Simulation summary

crystal; case; functional; remark; d(O–Mo) [Å]; Δz above the uppermost heavy atom of the adsorbate-free surface [Å]
diamond(111), with one H on each top C atom; "O atom (in ClMoO2; bonded to Mo; one of 2 alike) of the adsorbed product of the step C-H* + MoO2Cl2 → C-MoO2Cl* + HCl, coverage 1.14 per nm²"; r2SCAN+rVV10; the product may have lower forms; 1.68; 2.8